Computed values

## calcium manganese oxide (CaMn2O6) (C2/m, monoclinic)
HSE06 results
calculated direct gap E_g^dir: 1.88 eV

## hafnium titanium silver nitride (Hf2TiAgN) (P4/mmm, tetragonal)
r²SCAN results
average atomic basin volume of hafnium from Bader analysis: 15.1 Å3
average atomic basin volume of titanium from Bader analysis: 12.1 Å3
average atomic basin volume of silver from Bader analysis: 26.3 Å3
average atomic basin volume of nitrogen from Bader analysis: 11.9 Å3